Simulation summary

formula  symmetry  theory  result
In3Sn5  Pmmm  r2SCAN  volume 27 Å³ per atom
C8H7BF3K  Pca2_1  r2SCAN+rVV10  elastic constant (C11) 26.5 GPa; elastic constant (C12) 7.1 GPa; elastic constant (C13) 3.2 GPa; elastic constant (C22) 22.0 GPa; elastic constant (C23) 3.9 GPa; elastic constant (C33) 19.1 GPa